At the r²SCAN+rVV10//rev-vdW-DF2 level, the reaction SiC* → C* + Si* on Al-terminated γ-TiAl(110) (remark: the same calculation in rev-vdW-DF2 missed its lab check; the slab's lower magnetic state isn't used) shows an activation barrier relative to the adsorbed reactant of 0.74 eV.
At the RPBE//rev-vdW-DF2 level, cyclo[CH(O)CHCHCHCH]* → CHCHCHCHCHO* on Mo(110) shows an activation barrier relative to the adsorbed reactant of 0.79 eV.
According to RPBE//rev-vdW-DF2, IrF6(ads) → IrF5(ads) + F(ads) on the Ir(211) surface has an activation barrier relative to the adsorbed reactant of 0.03 eV and a transition-state energy referenced to the vapor-phase reactant of -1.72 eV.
According to RPBE//rev-vdW-DF2, MoOCl4(ads) → MoOCl3(ads) + Cl(ads) on hexagonal MoSi2(10-11) (Si termination) (remark: it probably has a faster way to split) has an activation barrier relative to the adsorbed reactant of 0.10 eV and a transition-state energy referenced to the vapor-phase reactant of -1.28 eV.
According to rev-vdW-DF2, the reaction Mo((CH3)3CN)2(N(CH3)2)N* → Mo((CH3)3CN)2N* + N(CH3)2* on Mo/N-terminated β-Mo2N(001) (remark: this method missed its lab check; the program warned about an electronic state) has an activation barrier relative to the adsorbed reactant of 0.74 eV.
According to RPBE//rev-vdW-DF2, Cl loss from cyclic CH(SiCl2)CHCHCHCH* to cyclic CH(SiCl)CHCHCHCH* and adsorbed Cl on Si-terminated NbSi2(10-12) has an activation barrier relative to the adsorbed reactant of 0.15 eV.
At the optB88-vdW//rev-vdW-DF2 level, the dissociation of Al(N(CH3)2)3Cl* into Al(N(CH3)2)2Cl* and N(CH3)2* on Al/Rh-terminated RhAl(110) (remark: the same calculation in rev-vdW-DF2 missed its lab check; the barrier may be too low, as DFT didn't follow the whole path) shows an activation barrier relative to the adsorbed reactant of 0.77 eV.
According to RPBE//rev-vdW-DF2, H abstraction from adsorbed cyclo[CH(SiH2)CHCHCHCH] giving adsorbed cyclo[CH(SiH)CHCHCHCH] and adsorbed H on Ni-terminated δ-Ni2Si(100) (b < a < c setting) has an activation barrier relative to the adsorbed reactant of 0.21 eV.